4H-SiC, erbium-for-silicon substitution, substitutional site 2a, coordination number 4 with C ligands, mean bond length at the site 1.88 Å by DD-RSH-CAM (remark: this method missed its lab check on levels) → photoluminescence linewidth at 300 K for recombination of a conduction-band electron with the defect in charge state 0 0.47 eV